Computed values

We ran r2SCAN on the thortveitite-type calcium pyroarsenate (110) surface (top layer 2 O, then Ca, from the bulk band edges) and found that its ionisation energy is 6.85 eV.

When a defect pair of oxygen-site carbon and interstitial copper in monoclinic hafnium dioxide (P21/c) is calculated with PBE0 (remark: the host may rearrange around C_O–Cu_i(+4); a level of C_O–Cu_i may be missing), the pairing energy (positive if bound) for C_O^{•••} + Cu_i^{•} → (C_O-Cu_i)^{••••} is 0.11 eV.

When copper-site vanadium in Al2Cu2Se3S (C2) is calculated with r2SCAN with HSE06 band edges, the number of unpaired electrons (q = +2) is 2, the number of unpaired electrons (q = +1) is 3 and the number of unpaired electrons (q = 0) is 4.

We ran HSE06 on a defect pair of aluminum-site carbon and a missing aluminum atom in sapphire (aluminium oxide) (remark: C_Al–v_Al(-4) may not be converged; v_Al can rearrange into a lower defect) and found that its pairing energy (positive if bound) for C_Al′ + v_Al′′′ → (C_Al-v_Al)′′′′ is -0.53 eV.